At the r²SCAN-D4/SMD//B3LYP-D4 level, the silicon nitride wet-etch step in which water, aided by NH3, cleaves the Si-N bond of the model cluster Si(NHSiH3)2(NH2)-NH2 in aqueous solution (3 additional explicit H₂O, etchant at 1 mol L⁻¹, associative reaction path) (remark: this method missed its lab check; ωB97M-V's Si-N barriers are far below those from measured etch rates) shows a Gibbs free energy barrier at 25 °C (largest rise from the reactants or any preceding minimum) of 54.4 kJ mol⁻¹ and a log10 of the Eyring rate constant per bond (s⁻¹) at 25 °C and 1 M etchant of 3.3.
At the ωB97M-V/SMD//B3LYP-D4 level, the reaction in water in which HF and H3O⁺ jointly split the Zr–N bond of a Zr(OH)3-NHZr(OH)3 cluster mimicking an oxidized zirconium nitride surface (3 additional explicit water molecules, 1 M preassociated etchant, incoming ligand binds to the metal first) (remark: this method missed its lab check; the metal has fewer neighbors than in many solids, so may react far more easily than its film; the metal may hold too few waters; ωB97M-V's barriers on metals are below measured ones; forms with a further bridge, which can be much lower, were left out) shows a Gibbs free energy barrier at 25 °C (largest rise from the reactants or any preceding minimum) of 51.8 kJ mol⁻¹ and a log10 of the pseudo-first-order Eyring rate constant per bond in s⁻¹ at 25 °C and 1 mol/L preassociated etchant of 3.7.
According to ωB97M-V/C-PCM//B3LYP-D4, SiH2(SiH3)-H + OH⁻ + N(CH3)4⁺ (aq), Si-H bond cleavage (Si cluster) (extra explicit H2O: 3, etchant: 1 mol/L, preassociated, mechanism: associative) (remark: this method missed its lab check) has a Gibbs free energy barrier at 25 °C (largest rise from the reactants or any preceding minimum) of 63.8 kJ mol⁻¹ and a log10 of the pseudo-first-order Eyring rate constant per bond in s⁻¹ at 25 °C and 1 mol/L preassociated etchant of 1.6.
At the ωB97M-V/C-PCM//B3LYP-D4 level, neutral Si–N hydrolysis of SiF3-NHSiH3 (Si3N4 cluster model) in water (associative mechanism in pure water, 2 extra explicit H2O, alternative to the lowest-energy path found) (remark: this method missed its lab check; rough, as a constrained structure stands in for a saddle; ωB97M-V's Si-N barriers are far below those from measured etch rates) shows a Gibbs free energy barrier at 25 °C (largest rise from the reactants or any preceding minimum) of 51.5 kJ mol⁻¹.
According to PBE0-D3(BJ)/SMD//B3LYP-D4, the aqueous oxidation of the Si-H bond of SiH2(CH3)-H (a cluster model of hydrogen-rich SiC or SiCO) by peracetic acid (3 further explicit waters, etchant at 1 mol/L, multistep oxidation) (remark: this method missed its lab check) has a Gibbs free energy barrier at 25 °C (largest rise from the reactants or any preceding minimum) of 126.6 kJ mol⁻¹ and a log10 of the Eyring rate constant per bond (s⁻¹) at 25 °C and 1 M etchant of -9.4.
At the ωB97M-V/C-PCM//B3LYP-D4 level, the aqueous cleavage of the Hf-O bond of Hf(OSiH3)2(OH)-OSiH3 (a cluster model of a silicate of Hf) by water (3 further explicit waters, in pure water, hydrolysis) (remark: this method missed its lab check; the metal has fewer neighbors than in many solids, so may react far more easily than its film; the metal may hold too few waters; ωB97M-V's barriers on metals are below measured ones; forms with a further bridge, which can be much lower, were left out) shows a Gibbs free energy barrier at 25 °C (largest rise from the reactants or any preceding minimum) of 75.3 kJ mol⁻¹ and a decadic logarithm of the Eyring–Polanyi rate per bond in s⁻¹ at 25 °C in neat water of -0.4.
According to ωB97M-V/C-PCM//B3LYP-D4, the aqueous oxidation of the Ga-P bond of Ga(OH)2(H2O)-PH2 (a cluster model of GaP) by H2O2 (no further explicit waters, etchant at 1 mol/L, an alternative to the lowest path found, multistep oxidation) (remark: this method missed its lab check; probably too high, as this functional overestimates saddles with a long O-O bond; the metal has fewer neighbors than in many solids, so may react far more easily than its film; the metal may hold too few waters; ωB97M-V's barriers on metals are below measured ones) has a Gibbs free energy barrier at 25 °C (largest rise from the reactants or any preceding minimum) of 98.8 kJ mol⁻¹.
At the r²SCAN-D4/SMD//B3LYP-D4 level, the aqueous cleavage of the Ga-O bond of GaF2(H2O)-OGa(OH)2(H2O) (a cluster model of Ga2O3) by HCl (3 further explicit waters, etchant at 1 mol/L, its parts already together, a path on which the metal first binds the new group) (remark: this method missed its lab check; the metal has fewer neighbors than in many solids, so may react far more easily than its film; the metal may hold too few waters; ωB97M-V's barriers on metals are below measured ones; forms with a further bridge, which can be much lower, were left out) shows a Gibbs free energy barrier at 25 °C (largest rise from the reactants or any preceding minimum) of 35.4 kJ mol⁻¹ and a log10 of the pseudo-first-order Eyring rate constant per bond in s⁻¹ at 25 °C and 1 mol/L preassociated etchant of 6.6.